Formula, System, Method, Remark, Result
bare Mo(110) versus α-cristobalite SiO2(101) with 4.9 Cl per nm², "initial uptake of MoCl5 with no inhibitor, precursor at 10 Pa", transition-state theory on rev-vdW-DF2//r²SCAN+rVV10 (no better than guessing on published processes), "this method missed its lab check on sticking probabilities; first steps on ideal surfaces, not a film's selectivity; the limits are for a further step that takes 1 s or no time; this approach missed its lab check on selectivity; uptake on Mo(110) may be too high", lower limit of log10 of the uptake rate on Mo(110) over that on chlorinated cristobalite (400 °C) 13.6; lower limit of log10 of the uptake rate on Mo(110) over that on chlorinated cristobalite (550 °C) 12.0; upper limit of log10 of the uptake rate on Mo(110) over that on chlorinated cristobalite (400 °C) 14.9; upper limit of log10 of the uptake rate on Mo(110) over that on chlorinated cristobalite (550 °C) 15.1
a-HfO2 (6.7 OH/nm²), "reaction HfCl4 → HfCl3* + Cl* at a full inhibitor layer of benzoic acid (bound by PhCOOH + OH* → C7H5O2* + H2O; 5.0 per nm²), less one molecule per cell,, 1.19 nm² cell, gas at 10 Pa", transition-state theory on rev-vdW-DF2//r²SCAN+rVV10, "not checked against measurements; from a constrained structure, not a true saddle; one patch of a glass that a learned potential made; the top may be a constrained point on the way into the layer; with estimated vibrations", "log10 of the first-order rate constant for reaction of the adsorbed species, in s⁻¹, at 250 °C 3.6"
clean Mo(110), "reaction [C7H5O2]* + MoO2Cl2 → Cl* + [C7H5O2]MoO2Cl* at a full inhibitor layer of benzoic acid (bound by PhCOOH → C7H5O2* + ½ H2; 2.0 per nm²), 1.54 nm² cell", rev-vdW-DF2//r²SCAN+rVV10, "not checked against measurements; a lower path may exist; from a constrained structure, not a true saddle; the top may be a constrained point on the way into the layer", transition-state energy relative to the separated reactants -0.50 eV
amorphous SiO2 with 4.1 OH per nm², "reaction [C2H3O2]* + Mo(MeCp)(CO)2(NO) → [C2H3O2]Mo(MeCp)(CO)(NO)* + CO (Mo(MeCp)(CO)2(NO) = dicarbonyl(methylcyclopentadienyl)(nitrosyl)molybdenum) at a full inhibitor layer of acetic acid (bound by AcOH + OH* → C2H3O2* + H2O; 3.4 per nm²), less one molecule per cell,, 1.45 nm² cell, gas at 10 Pa", transition-state theory on rev-vdW-DF2//r²SCAN+rVV10, "not checked against measurements; from a constrained structure, not a true saddle; one patch of a glass that a learned potential made; the slab has a lower form; with estimated vibrations", "Arrhenius activation energy referenced to the adsorbed state at 250 °C 1.54 eV; log10 of the first-order rate constant for reaction of the adsorbed species, in s⁻¹, at 250 °C -2.3; log10 kr (reverse reaction, kr in s⁻¹) at 250 °C 12.8; decadic logarithm of the reaction probability per incident molecule at 250 °C -15.3"
clean TiN (100) facet, "reaction Mo(CO)6 → Mo(CO)5* + CO* at a full inhibitor layer of benzenethiol (bound by PhSH → C6H5S* + ½ H2; 2.8 per nm²), less one molecule per cell,, 1.78 nm² cell, gas at 10 Pa", transition-state theory on r²SCAN+rVV10, "not checked against measurements; its electronic state is in doubt; the inhibitors move aside, over an unknown barrier; with estimated vibrations", "Arrhenius activation energy referenced to the adsorbed state at 250 °C 1.00 eV; log10 of the first-order pre-exponential factor for reaction of the adsorbed species in s⁻¹ at 250 °C 13.1; log10 of the first-order rate constant for reaction of the adsorbed species, in s⁻¹, at 250 °C 3.5; log10(r_fwd / s⁻¹) per site at 250 °C, reverse reaction neglected -1.8"
clean Cu(111), "reaction [C7H8N]* + HfCl4 → Cl* + [C7H8N]HfCl3 at a full inhibitor layer of p-toluidine (bound by toluidine → C7H8N* + ½ H2; 4.0 per nm²), less one molecule per cell,, 1.48 nm² cell", optB88-vdW//r²SCAN+rVV10, not checked against measurements, "reaction energy to the fully separated products, referenced to the separated reactants 0.37 eV"
bare Ru(0001), "reaction CoCp2 → C10H9Co* + H* (by C-H scission; CoCp2 = bis(cyclopentadienyl)cobalt) at a full inhibitor layer of acetylacetone (enol) (bound by Hacac → C5H7O2* + ½ H2; 2.5 per nm²), less one molecule per cell,, 1.57 nm² cell, gas at 10 Pa", transition-state theory on rev-vdW-DF2//r²SCAN+rVV10, not checked against measurements; with estimated vibrations, "Arrhenius activation energy referenced to the adsorbed state at 250 °C 0.05 eV; log10 of the first-order rate constant for reaction of the adsorbed species, in s⁻¹, at 250 °C 11.2; log10 kr (reverse reaction, kr in s⁻¹) at 250 °C 10.5; decadic logarithm of the reaction probability per incident molecule at 250 °C 0.0"
bare W(110), "ZrCl4 adsorbed on a full inhibitor layer of butanethiol (bound by BuSH → C4H9S* + ½ H2; 6.1 per nm²), less one molecule per cell,, 1.48 nm² cell", rev-vdW-DF2//r²SCAN+rVV10, not checked against measurements; it binds more strongly between the inhibitors; the reference layer relaxed to a lower form, "adsorption energy of the intact molecule, negative when bound -0.40 eV"